Simulation summary

Within ωB97X-D3(BJ), the transition state of the gas-phase ligand exchange MoO2(acac)2 + Al(CH3)2Cl → MoO2(acac)Cl + Al(acac)(CH3)2 (singlet path; acac: acetylacetonate) is found to have a Mo-O distance (breaking bond) of 2.64 Å, a Mo-O Mayer bond order (breaking bond) of 0.16, an Al-Cl distance (breaking bond) of 2.98 Å, an Al-Cl Mayer bond order (breaking bond) of 0.10, an incipient Mo–Cl bond distance of 2.35 Å and a Mayer's bond order for the nascent molybdenum-chlorine bond of 0.91.